Relaxed structures from a DFT study of these cases:
- an N dangling bond (backed by three Ga) with S in place of the N near the interface of Al2O3 on GaN(0001)
- an N dangling bond (backed by three Ga) near the interface of Al2O3 on GaN(0001)

They can include metastable forms and reference structures, such as a clean host or a free molecule. Learned potentials proposed many of the starting structures, and made any amorphous part.

A periodic cell (Al52Ga75H3N74O79S, charge +1, net moment 1 μB), relaxed in r2SCAN:
284
Lattice="11.4785 0 0 -0.4415 11.47 0 -0.3313 -0.3754 23.6772" pbc="T T T"
N 7.866 5.487 0.041
N 0.81 10.089 0.038
N 8.777 2.497 0.113
N 2.519 4.018 0.083
N 10.963 4.809 0.12
N 6.983 8.51 0.146
N 0.324 1.699 0.195
N 4.74 6.285 0.173
N 3.879 9.346 0.186
N 1.674 7.066 0.252
N 10.047 7.836 0.285
N 9.202 10.881 0.287
Ga 5.061 1.584 0.681
Ga 2.131 2.214 0.701
Ga 7.356 3.739 0.67
Ga 2.548 10.634 0.743
Ga 10.494 3.046 0.769
Ga 4.295 4.504 0.754
Ga 1.222 5.257 0.801
Ga 9.575 6.012 0.793
Ga 6.56 6.724 0.768
Ga 3.459 7.57 0.819
Ga 0.34 8.365 0.827
Ga 5.65 9.713 0.826
Ga 11 11.337 0.796
Ga 8.431 0.775 0.87
Ga 8.69 9.082 0.878
N 5.176 1.457 2.659
N 2.11 2.212 2.676
N 10.509 2.984 2.725
N 7.398 3.731 2.678
N 4.304 4.5 2.719
N 1.229 5.272 2.747
N 6.531 6.786 2.734
N 2.545 10.629 2.712
N 10.964 11.382 2.744
N 8.308 0.701 2.783
N 9.615 6.021 2.751
N 3.435 7.567 2.76
N 0.356 8.336 2.768
N 8.727 9.095 2.806
N 5.651 9.848 2.755
Ga 6.513 0.19 3.33
Ga 3.427 0.941 3.344
Ga 5.643 3.228 3.334
Ga 0.355 1.704 3.363
Ga 8.735 2.499 3.377
Ga 2.548 3.983 3.364
Ga 10.945 4.759 3.39
Ga 7.846 5.501 3.359
Ga 4.764 6.28 3.361
Ga 1.672 7.049 3.397
Ga 10.063 7.805 3.387
Ga 6.966 8.565 3.405
Ga 3.868 9.36 3.373
Ga 0.801 10.115 3.403
Ga 9.194 10.882 3.401
N 6.52 0.185 5.291
N 3.424 0.94 5.303
N 0.349 1.696 5.321
N 8.744 2.475 5.329
N 5.645 3.228 5.293
N 2.54 3.987 5.322
N 10.944 4.753 5.344
N 7.851 5.519 5.312
N 4.76 6.294 5.314
N 1.664 7.045 5.345
N 10.065 7.809 5.339
N 6.97 8.59 5.346
N 3.868 9.36 5.322
N 0.786 10.108 5.347
N 9.189 10.883 5.347
Ga 5.189 1.449 5.941
Ga 4.314 4.503 5.929
Ga -0.085 -0.08 5.997
Ga 8.287 0.684 5.955
Ga 2.104 2.205 5.979
Ga 10.511 2.967 5.985
Ga 7.407 3.742 5.955
Ga 1.225 5.264 5.994
Ga 9.611 6.028 5.97
Ga 6.531 6.798 5.952
Ga 3.432 7.571 5.955
Ga 0.344 8.325 5.992
Ga 8.748 9.094 5.976
Ga 5.637 9.877 5.952
Ga 2.545 10.633 5.977
N -0.07 -0.096 7.949
N 8.296 0.668 7.907
N 5.179 1.449 7.887
N 2.1 2.199 7.936
N 10.523 2.951 7.942
N 7.418 3.739 7.9
N 4.316 4.51 7.869
N 9.61 6.021 7.917
N 6.545 6.813 7.893
N 3.429 7.574 7.9
N 0.349 8.312 7.942
N 8.769 9.09 7.922
N 5.635 9.883 7.897
N 2.535 10.629 7.922
N 1.22 5.259 7.961
Ga 8.742 2.449 8.544
Ga 5.64 3.231 8.505
Ga 2.576 3.977 8.549
Ga 4.773 6.299 8.492
Ga 6.982 8.616 8.517
Ga 3.869 9.362 8.541
Ga 6.517 0.201 8.555
Ga 3.429 0.93 8.586
Ga 0.354 1.667 8.638
Ga 10.908 4.747 8.587
Ga 7.847 5.526 8.563
Ga 1.681 7.055 8.582
Ga 10.07 7.786 8.593
Ga 0.794 10.081 8.62
Ga 9.198 10.878 8.581
N 5.635 3.253 10.425
N 4.784 6.32 10.408
N 6.991 8.668 10.443
N 6.492 0.249 10.496
N 3.403 0.925 10.535
N 8.743 2.45 10.477
N 2.604 3.975 10.504
N 7.817 5.533 10.519
N 10.072 7.752 10.54
N 3.856 9.376 10.475
N 9.222 10.886 10.522
N 0.35 1.635 10.626
N 10.877 4.744 10.554
N 1.7 7.03 10.558
N 0.805 10.018 10.577
Ga 1.226 5.217 11.008
Ga 10.477 2.929 11.15
Ga 7.394 3.72 11.054
Ga 4.379 4.557 11.073
Ga 6.512 6.87 11.076
Ga 3.49 7.589 11.09
Ga 8.774 9.112 11.098
Ga 5.634 9.925 11.066
Ga 8.281 0.67 11.182
Ga 5.15 1.521 11.17
Ga 2.127 2.214 11.213
Ga 2.54 10.613 11.212
Ga 9.536 6.021 11.284
Ga 0.34 8.238 11.263
Ga -0.509 11.273 11.306
H 8.318 0.599 12.713
O 1.104 5.034 12.834
O 6.589 7.394 12.832
O 4.796 1.935 12.937
O 7.318 3.364 12.87
O 4.782 4.782 12.906
O 3.886 7.51 12.884
O 9.078 8.965 12.92
O 5.334 10.005 12.874
O 1.835 2.458 13.044
O 10.394 3.004 13.077
O 9.035 6.132 13.13
O -0.247 10.714 13.091
O 2.556 10.839 13.085
O 0.228 7.855 13.159
Al 5.604 3.307 13.745
Al 8.146 7.676 13.67
Al 0.505 3.599 13.795
Al 5.298 8.391 13.81
Al 8.725 2.901 13.887
Al 4.033 6.067 13.914
Al 0.842 6.383 13.941
Al 4.164 10.907 13.94
Al 10.571 9.206 14.078
Al 1.133 11.146 14.308
Al 2.837 2.405 14.532
O 8.651 1.328 14.746
O -0.287 5.229 14.819
O 2.433 6.2 14.753
O 6.966 8.629 14.85
Al 9.342 5.736 14.914
O 5.537 0.478 15.011
O 4.117 3.606 14.98
O 4.249 9.429 14.968
O 5.086 6.862 15.053
O 9.647 7.627 15.094
O 3.047 0.743 15.207
O 0.416 0.788 15.177
O 6.65 2.978 15.224
O 8.976 4.018 15.179
O 0.71 9.627 15.223
O 9.44 10.249 15.216
Al 10.143 0.505 15.372
O 1.357 3.151 15.358
Al 7.026 1.175 15.599
O 7.53 5.947 15.638
Al 7.958 9.645 15.945
Al 6.503 7.322 16.122
Al 7.459 4.227 16.281
Al 4.503 0.845 16.499
Al 2.422 6.501 16.501
Al 0.617 1.987 16.636
Al -0.153 5.074 16.627
O 7.252 11.098 16.563
Al 4.339 3.974 16.711
Al 4.071 9.167 16.658
O 10.319 1.455 16.84
O 2.589 8.225 16.837
O 9.731 5.825 16.949
O 0.741 6.52 16.873
Al 0.977 9.1 16.88
Al 9.619 7.61 17.02
O 7.967 8.271 17.079
O 6.144 1.441 17.214
O 3.809 2.377 17.259
O 5.327 8.06 17.337
O 5.916 4.536 17.352
O 3.219 5.215 17.403
O 10.766 8.907 17.42
O 0 3.569 17.508
O 3.977 10.76 17.46
O 8.496 3.826 17.765
Al 9.538 2.459 18.03
Al 7.135 0.36 18.089
O 1.511 1.41 18.113
O 1.554 9.865 18.464
Al 9.055 5.363 18.693
O 8.478 1.192 18.765
Al 3.274 2.326 18.939
O 9.69 7.217 18.991
Al 5.061 7.673 19.046
Al 10.278 9.326 19.094
Al 1.53 -0.012 19.198
Al 5.883 4.642 19.179
O 8.683 10.128 19.318
O 5.905 10.774 19.263
O -0.632 11.038 19.295
Al 0.3 3.474 19.383
O 2.125 3.683 19.353
Al 2.921 5.323 19.367
O 4.636 6.011 19.41
O 1.666 6.642 19.442
O 3.737 8.803 19.41
Al 4.078 10.651 19.359
O 10.551 2.204 19.5
O 10.699 4.963 19.457
O 3.384 0.623 19.592
Al 1.937 8.446 19.638
Al 9.853 0.505 19.674
O 4.786 3.287 19.657
O 7.525 5.197 19.697
Al -0.199 6.674 19.805
Al 7.128 9.652 19.84
O 6.494 8.063 19.919
O 0.108 8.51 20.054
O 1.563 -0.274 21.135
O 6.759 2.207 21.325
O 0.534 3.619 21.315
O 3.033 5.148 21.306
O 3.906 10.605 21.284
O 9.317 0.629 21.413
Al 5.227 2.975 21.531
O 5.791 4.802 21.536
O 2.023 8.63 21.468
O 3.409 2.296 21.568
O 8.984 3.871 21.58
Al 7.599 5.109 21.626
O 10.805 6.335 21.556
O 7.329 9.67 21.6
Al 3.148 0.468 21.657
O 8.037 6.889 21.719
O 4.83 7.654 21.747
O 10.054 9.267 21.746
Al 0.476 9.591 21.756
Al 8.365 2.15 21.891
Al 2.232 3.65 21.861
Al 10.619 4.539 21.905
Al 6.645 8.034 21.863
Al 4.464 5.913 21.981
Al 3.649 9 21.999
Al 9.633 7.529 22.13
Al 8.781 10.474 22.14
H -0.026 1.303 22.85
H 1.342 6.718 22.908
S 6.235 -0.188 23.448
N 3.047 0.529 23.653
N 5.245 2.92 23.657

A periodic cell (Al52Ga75H3N74O79S, charge +2), relaxed in r2SCAN:
284
Lattice="11.4785 0 0 -0.4415 11.47 0 -0.3313 -0.3754 23.6772" pbc="T T T"
N 7.865 5.487 0.047
N 0.808 10.087 0.041
N 8.774 2.498 0.116
N 2.518 4.015 0.081
N 10.96 4.809 0.117
N 6.981 8.51 0.15
N 0.322 1.698 0.195
N 4.74 6.281 0.175
N 3.878 9.344 0.186
N 1.673 7.064 0.253
N 10.044 7.836 0.29
N 9.198 10.882 0.289
Ga 5.055 1.584 0.683
Ga 2.129 2.213 0.698
Ga 7.352 3.74 0.67
Ga 2.545 10.632 0.741
Ga 10.493 3.047 0.766
Ga 4.289 4.503 0.753
Ga 1.218 5.255 0.796
Ga 9.574 6.013 0.792
Ga 6.557 6.725 0.769
Ga 3.457 7.569 0.818
Ga 0.338 8.364 0.826
Ga 5.646 9.713 0.827
Ga 10.997 11.336 0.795
Ga 8.428 0.776 0.871
Ga 8.688 9.084 0.879
N 5.175 1.454 2.662
N 2.109 2.208 2.676
N 10.509 2.982 2.726
N 7.398 3.729 2.681
N 4.303 4.497 2.72
N 1.229 5.269 2.746
N 6.531 6.784 2.736
N 2.545 10.625 2.713
N 10.964 11.379 2.745
N 8.307 0.699 2.785
N 9.616 6.018 2.753
N 3.435 7.564 2.761
N 0.357 8.333 2.769
N 8.727 9.093 2.808
N 5.65 9.846 2.756
Ga 6.514 0.187 3.332
Ga 3.426 0.937 3.345
Ga 5.644 3.224 3.334
Ga 0.355 1.701 3.364
Ga 8.737 2.497 3.378
Ga 2.547 3.978 3.364
Ga 10.947 4.755 3.391
Ga 7.848 5.498 3.36
Ga 4.765 6.276 3.361
Ga 1.673 7.045 3.397
Ga 10.064 7.803 3.388
Ga 6.967 8.562 3.406
Ga 3.868 9.356 3.374
Ga 0.801 10.111 3.404
Ga 9.195 10.879 3.402
N 6.521 0.183 5.293
N 3.424 0.937 5.303
N 0.349 1.694 5.323
N 8.745 2.472 5.33
N 5.645 3.226 5.293
N 2.54 3.984 5.323
N 10.945 4.75 5.345
N 7.852 5.517 5.313
N 4.761 6.291 5.314
N 1.665 7.042 5.346
N 10.065 7.807 5.341
N 6.97 8.588 5.347
N 3.869 9.357 5.323
N 0.786 10.105 5.349
N 9.19 10.88 5.349
Ga 5.188 1.447 5.942
Ga 4.313 4.502 5.93
Ga -0.085 -0.081 6
Ga 8.287 0.683 5.957
Ga 2.103 2.203 5.981
Ga 10.511 2.966 5.988
Ga 7.407 3.741 5.956
Ga 1.224 5.263 5.997
Ga 9.612 6.026 5.972
Ga 6.531 6.797 5.954
Ga 3.431 7.569 5.957
Ga 0.344 8.323 5.995
Ga 8.748 9.093 5.979
Ga 5.636 9.875 5.954
Ga 2.544 10.631 5.979
N 8.299 0.663 7.908
N 5.181 1.444 7.886
N 2.102 2.196 7.938
N 10.527 2.946 7.944
N 7.422 3.735 7.899
N 4.318 4.506 7.87
N 9.613 6.017 7.918
N 6.548 6.809 7.893
N 3.431 7.569 7.9
N 0.352 8.308 7.944
N 8.772 9.086 7.924
N 5.637 9.878 7.898
N 2.537 10.624 7.923
N -0.066 -0.1 7.952
N 1.222 5.255 7.962
Ga 8.746 2.444 8.548
Ga 5.644 3.226 8.506
Ga 4.777 6.293 8.496
Ga 6.986 8.61 8.522
Ga 3.872 9.356 8.545
Ga 6.52 0.196 8.557
Ga 3.432 0.924 8.591
Ga 0.358 1.662 8.645
Ga 2.579 3.972 8.555
Ga 10.912 4.742 8.593
Ga 7.851 5.521 8.568
Ga 1.684 7.049 8.587
Ga 10.073 7.78 8.599
Ga 0.797 10.076 8.627
Ga 9.202 10.873 8.586
N 5.639 3.25 10.423
N 4.789 6.316 10.41
N 6.994 8.664 10.444
N 6.497 0.245 10.495
N 3.406 0.921 10.536
N 8.748 2.443 10.479
N 2.608 3.971 10.506
N 7.82 5.529 10.52
N 10.075 7.747 10.543
N 3.859 9.371 10.476
N 9.229 10.88 10.524
N 0.354 1.631 10.629
N 10.88 4.74 10.555
N 1.703 7.026 10.559
N 0.808 10.012 10.581
Ga 1.228 5.214 11.017
Ga 7.396 3.717 11.059
Ga 4.382 4.553 11.08
Ga 6.515 6.867 11.085
Ga 3.492 7.586 11.098
Ga 8.775 9.109 11.108
Ga 5.636 9.923 11.073
Ga 8.283 0.668 11.187
Ga 5.152 1.519 11.173
Ga 2.13 2.211 11.223
Ga 10.479 2.926 11.159
Ga 2.541 10.61 11.222
Ga 9.538 6.018 11.296
Ga 0.341 8.235 11.275
Ga -0.506 11.272 11.318
H 8.329 0.578 12.717
O 1.106 5.034 12.837
O 6.596 7.394 12.835
O 4.8 1.933 12.934
O 7.322 3.355 12.869
O 4.792 4.78 12.905
O 3.893 7.506 12.885
O 9.084 8.961 12.923
O 5.335 10.005 12.876
O 1.836 2.458 13.047
O 10.395 3.003 13.079
O 9.039 6.128 13.133
O -0.244 10.714 13.096
O 2.557 10.833 13.087
O 0.231 7.852 13.161
Al 5.607 3.303 13.749
Al 8.151 7.673 13.681
Al 0.505 3.602 13.803
Al 5.303 8.39 13.818
Al 8.726 2.9 13.895
Al 4.04 6.063 13.918
Al 4.163 10.906 13.946
Al 0.847 6.382 13.95
Al 10.575 9.203 14.091
Al 1.136 11.142 14.321
Al 2.835 2.402 14.539
O 8.654 1.323 14.742
O -0.282 5.224 14.822
O 2.441 6.195 14.753
Al 9.347 5.733 14.921
O 6.969 8.629 14.853
O 5.539 0.481 15.009
O 4.119 3.604 14.977
O 4.254 9.428 14.97
O 5.092 6.861 15.056
O 9.648 7.626 15.096
O 3.051 0.736 15.204
O 0.42 0.783 15.191
O 6.657 2.977 15.221
O 8.979 4.017 15.184
O 0.709 9.617 15.224
O 9.442 10.249 15.22
Al 10.145 0.506 15.38
O 1.359 3.148 15.36
Al 7.029 1.173 15.6
O 7.536 5.949 15.64
Al 7.959 9.647 15.95
Al 6.506 7.322 16.128
Al 7.459 4.229 16.281
Al 4.506 0.845 16.5
Al 2.432 6.506 16.499
Al 0.617 1.996 16.644
Al -0.143 5.086 16.632
O 7.254 11.1 16.566
Al 4.335 3.974 16.709
Al 4.077 9.171 16.662
O 10.316 1.475 16.839
O 0.742 6.548 16.848
O 2.6 8.226 16.841
Al 0.975 9.077 16.881
O 9.738 5.825 16.954
Al 9.617 7.609 17.026
O 7.967 8.271 17.083
O 6.144 1.444 17.213
O 3.805 2.376 17.253
O 5.912 4.538 17.346
O 5.33 8.061 17.341
O 3.211 5.212 17.406
O 10.761 8.907 17.422
O 0.022 3.586 17.515
O 3.979 10.763 17.463
O 8.492 3.83 17.768
Al 9.522 2.457 18.037
Al 7.129 0.36 18.091
O 1.514 1.417 18.123
O 1.551 9.859 18.464
Al 9.054 5.363 18.697
O 8.473 1.189 18.772
Al 3.259 2.32 18.93
O 9.687 7.213 18.996
Al 5.06 7.673 19.049
Al 10.278 9.33 19.094
Al 1.53 -0.016 19.197
Al 5.879 4.641 19.169
O 8.685 10.129 19.332
O 5.904 10.774 19.266
O -0.633 11.043 19.293
Al 0.298 3.473 19.384
O 2.125 3.681 19.37
Al 2.916 5.324 19.367
O 4.633 6.01 19.413
O 1.657 6.641 19.438
O 3.736 8.802 19.419
Al 4.078 10.65 19.361
O 10.545 2.207 19.498
O 10.691 4.96 19.477
O 3.382 0.62 19.597
Al 1.934 8.445 19.639
Al 9.852 0.506 19.677
O 4.784 3.285 19.653
O 7.518 5.197 19.698
Al -0.205 6.676 19.813
Al 7.126 9.653 19.843
O 6.493 8.063 19.924
O 0.104 8.513 20.06
O 1.561 -0.277 21.137
O 6.752 2.197 21.334
O 0.529 3.61 21.321
O 3.027 5.153 21.31
O 3.907 10.605 21.289
O 9.317 0.631 21.418
Al 5.221 2.973 21.513
O 5.787 4.796 21.544
O 2.02 8.624 21.471
Al 3.147 0.467 21.65
O 3.412 2.294 21.575
O 8.976 3.871 21.583
Al 7.594 5.109 21.617
O 10.806 6.339 21.565
O 7.323 9.671 21.606
O 8.033 6.887 21.725
Al 2.23 3.647 21.849
O 4.83 7.651 21.754
O 10.051 9.266 21.756
Al 0.473 9.588 21.752
Al 8.361 2.15 21.888
Al 10.614 4.539 21.892
Al 6.643 8.033 21.86
Al 4.463 5.911 21.977
Al 3.647 8.997 21.993
Al 9.629 7.53 22.131
Al 8.778 10.475 22.137
H -0.028 1.302 22.85
H 1.34 6.718 22.909
S 6.232 -0.187 23.449
N 3.046 0.526 23.656
N 5.245 2.916 23.664

A periodic cell (Al52Ga75H3N74O79S), relaxed in r2SCAN:
284
Lattice="11.4785 0 0 -0.4415 11.47 0 -0.3313 -0.3754 23.6772" pbc="T T T"
N 7.867 5.485 0.042
N 0.811 10.088 0.041
N 8.778 2.494 0.116
N 2.519 4.018 0.091
N 10.965 4.808 0.127
N 6.983 8.509 0.147
N 0.326 1.698 0.199
N 4.74 6.285 0.175
N 3.88 9.346 0.191
N 1.675 7.065 0.256
N 10.049 7.835 0.286
N 9.204 10.878 0.291
Ga 5.065 1.583 0.689
Ga 2.133 2.212 0.712
Ga 7.358 3.737 0.678
Ga 10.495 3.043 0.779
Ga 4.298 4.504 0.763
Ga 1.223 5.256 0.813
Ga 9.576 6.01 0.802
Ga 6.562 6.723 0.775
Ga 3.46 7.569 0.828
Ga 0.341 8.364 0.835
Ga 5.652 9.711 0.835
Ga 2.549 10.634 0.752
Ga 11.001 11.336 0.805
Ga 8.433 0.772 0.877
Ga 8.692 9.079 0.886
N 5.177 1.457 2.663
N 2.11 2.212 2.682
N 10.508 2.983 2.731
N 7.398 3.731 2.681
N 4.305 4.5 2.724
N 6.531 6.786 2.737
N 2.545 10.629 2.716
N 10.964 11.382 2.748
N 8.307 0.7 2.787
N 1.229 5.272 2.754
N 9.614 6.02 2.756
N 3.435 7.568 2.765
N 0.355 8.337 2.772
N 8.727 9.094 2.809
N 5.651 9.848 2.759
Ga 6.512 0.191 3.337
Ga 5.642 3.228 3.342
Ga 3.427 0.943 3.352
Ga 0.354 1.705 3.371
Ga 8.733 2.499 3.384
Ga 2.547 3.985 3.372
Ga 10.944 4.759 3.398
Ga 7.843 5.501 3.366
Ga 4.763 6.281 3.369
Ga 1.671 7.051 3.405
Ga 10.062 7.806 3.395
Ga 6.965 8.565 3.412
Ga 3.867 9.361 3.38
Ga 0.8 10.116 3.411
Ga 9.192 10.881 3.408
N 6.52 0.184 5.297
N 3.425 0.939 5.308
N 0.349 1.696 5.326
N 8.743 2.474 5.335
N 5.645 3.228 5.299
N 2.54 3.986 5.328
N 10.944 4.752 5.35
N 7.851 5.518 5.318
N 4.76 6.293 5.32
N 10.065 7.809 5.344
N 3.868 9.36 5.328
N 1.665 7.045 5.35
N 6.969 8.589 5.351
N 0.786 10.107 5.353
N 9.189 10.882 5.352
Ga 5.19 1.447 5.947
Ga 4.316 4.502 5.934
Ga -0.085 -0.082 6.001
Ga 8.288 0.682 5.96
Ga 2.106 2.204 5.983
Ga 10.511 2.966 5.989
Ga 7.408 3.74 5.96
Ga 1.226 5.263 5.997
Ga 9.612 6.026 5.974
Ga 6.532 6.796 5.957
Ga 3.433 7.57 5.959
Ga 0.345 8.323 5.995
Ga 8.748 9.092 5.981
Ga 5.638 9.875 5.957
Ga 2.547 10.632 5.981
N 8.293 0.669 7.913
N 5.177 1.45 7.894
N 2.098 2.2 7.941
N 10.52 2.952 7.948
N 7.415 3.74 7.907
N 4.314 4.511 7.875
N 9.608 6.022 7.922
N 6.543 6.814 7.899
N 3.427 7.575 7.906
N 0.348 8.313 7.947
N 8.767 9.091 7.928
N 5.634 9.883 7.904
N 2.534 10.63 7.928
N -0.073 -0.095 7.955
N 1.218 5.26 7.966
Ga 8.738 2.451 8.545
Ga 5.636 3.233 8.508
Ga 2.572 3.978 8.549
Ga 4.769 6.301 8.493
Ga 6.979 8.618 8.518
Ga 3.866 9.365 8.543
Ga 6.513 0.203 8.557
Ga 3.425 0.932 8.587
Ga 0.351 1.669 8.636
Ga 10.905 4.749 8.585
Ga 7.843 5.528 8.563
Ga 1.678 7.057 8.582
Ga 10.067 7.788 8.591
Ga 0.792 10.084 8.619
Ga 9.194 10.881 8.581
N 5.632 3.254 10.432
N 4.781 6.321 10.413
N 6.989 8.667 10.448
N 6.488 0.249 10.503
N 3.4 0.927 10.541
N 8.74 2.452 10.482
N 2.601 3.975 10.508
N 7.814 5.533 10.523
N 10.07 7.753 10.543
N 3.855 9.377 10.482
N 9.217 10.888 10.527
N 0.347 1.637 10.631
N 10.876 4.744 10.558
N 1.698 7.031 10.564
N 0.803 10.02 10.581
Ga 1.225 5.217 11.006
Ga 10.475 2.928 11.144
Ga 7.392 3.719 11.054
Ga 4.378 4.558 11.071
Ga 6.511 6.869 11.072
Ga 3.49 7.588 11.089
Ga 8.773 9.11 11.094
Ga 5.634 9.923 11.063
Ga 8.28 0.669 11.18
Ga 5.149 1.521 11.171
Ga 2.125 2.214 11.21
Ga 2.54 10.614 11.21
Ga 9.535 6.02 11.278
Ga 0.34 8.239 11.257
Ga -0.511 11.272 11.3
H 8.306 0.616 12.714
O 1.102 5.032 12.836
O 6.585 7.388 12.834
O 4.796 1.933 12.945
O 7.315 3.368 12.877
O 4.773 4.779 12.912
O 3.88 7.508 12.889
O 9.074 8.966 12.922
O 5.338 9.998 12.878
O 1.834 2.458 13.049
O 10.393 3.002 13.081
O 9.032 6.132 13.133
O -0.25 10.713 13.093
O 2.558 10.843 13.093
O 0.224 7.858 13.165
Al 5.601 3.309 13.744
Al 8.142 7.675 13.664
Al 0.504 3.595 13.792
Al 5.295 8.382 13.807
Al 8.726 2.898 13.884
Al 4.024 6.064 13.917
Al 0.835 6.381 13.938
Al 4.169 10.896 13.936
Al 10.569 9.206 14.07
Al 1.13 11.151 14.304
Al 2.834 2.41 14.536
O 8.645 1.329 14.753
O -0.294 5.232 14.822
O 2.423 6.201 14.76
Al 9.335 5.734 14.913
O 6.964 8.622 14.853
O 5.527 0.471 15.016
O 4.112 3.609 14.989
O 4.247 9.421 14.97
O 5.081 6.855 15.057
O 9.645 7.624 15.1
O 0.407 0.795 15.166
O 3.032 0.753 15.224
O 6.64 2.976 15.232
O 8.973 4.013 15.182
O 0.711 9.64 15.23
O 9.438 10.244 15.218
Al 10.136 0.501 15.369
O 1.349 3.155 15.364
Al 7.017 1.172 15.6
O 7.525 5.939 15.645
Al 7.957 9.638 15.946
Al 6.499 7.316 16.122
Al 7.458 4.22 16.287
Al 4.493 0.842 16.503
Al 2.413 6.493 16.509
Al 0.613 1.974 16.633
Al -0.165 5.055 16.626
O 7.247 11.091 16.562
Al 4.344 3.972 16.718
Al 4.064 9.159 16.66
O 10.317 1.429 16.848
O 2.576 8.22 16.84
O 0.739 6.485 16.903
Al 0.978 9.119 16.886
O 9.724 5.82 16.953
Al 9.62 7.606 17.021
O 7.967 8.266 17.081
O 6.14 1.433 17.218
O 3.811 2.377 17.271
O 5.323 8.055 17.339
O 5.92 4.53 17.365
O 3.226 5.216 17.408
O 10.77 8.902 17.423
O -0.031 3.547 17.508
O 3.971 10.754 17.46
O 8.498 3.818 17.769
Al 9.553 2.457 18.029
Al 7.138 0.357 18.089
O 1.502 1.399 18.108
O 1.556 9.869 18.471
Al 9.056 5.358 18.695
O 8.481 1.191 18.764
Al 3.288 2.33 18.955
O 9.692 7.218 18.993
Al 5.061 7.671 19.05
Al 10.275 9.316 19.101
Al 1.527 -0.01 19.205
Al 5.886 4.641 19.194
O 2.122 3.681 19.342
O 8.679 10.124 19.311
O 5.904 10.773 19.263
O -0.634 11.03 19.304
Al 0.3 3.47 19.388
O 10.704 4.962 19.449
Al 2.923 5.319 19.372
O 4.638 6.01 19.414
O 3.736 8.801 19.406
Al 4.075 10.649 19.36
O 10.554 2.197 19.509
O 1.673 6.641 19.453
O 3.383 0.623 19.592
Al 1.938 8.445 19.644
Al 9.85 0.499 19.675
O 4.787 3.287 19.668
O 7.531 5.195 19.702
Al -0.196 6.67 19.805
Al 7.127 9.65 19.843
O 6.494 8.062 19.919
O 0.112 8.504 20.055
O 1.563 -0.272 21.138
O 6.763 2.213 21.324
O 0.538 3.623 21.317
O 3.037 5.141 21.308
O 3.903 10.603 21.283
O 9.313 0.624 21.413
O 5.793 4.805 21.535
O 2.025 8.633 21.47
O 3.405 2.295 21.567
Al 5.231 2.975 21.551
O 8.99 3.869 21.583
Al 7.604 5.108 21.64
O 10.804 6.33 21.555
O 7.331 9.668 21.6
Al 3.147 0.467 21.67
O 8.039 6.89 21.719
O 4.829 7.654 21.746
O 10.053 9.265 21.741
Al 0.477 9.593 21.765
Al 8.367 2.149 21.899
Al 2.232 3.649 21.878
Al 10.622 4.536 21.92
Al 6.646 8.034 21.872
Al 4.465 5.913 21.989
Al 3.65 9.001 22.01
Al 9.635 7.527 22.134
Al 8.781 10.472 22.147
H -0.023 1.302 22.855
H 1.343 6.717 22.913
S 6.235 -0.189 23.452
N 3.048 0.529 23.656
N 5.245 2.921 23.657
